{"formula": "BaLiAgGeSe4", "sg": "I-4", "xc": "DFT-HSE06", "remark": "doubtful: it includes the strain energy of another functional's geometry", "energy of mixing from BaAg2GeSe4 and BaLi2GeSe4 in the I222 structure [meV/atom]": -2.022}